{"formula": "Co2MnPdRu2", "sg": "P4mm", "xc": "DFT-PBEsol", "remark": "not the ground state", "ΔHf [eV per atom]": 0.2}